Computed values

compound, symmetry, functional, mean Bader charge on nickel atoms [e], mean Bader charge on rhodium atoms [e]
rhombohedral Ni₃Rh₂, R3̄m, r2SCAN, 0.13, -0.19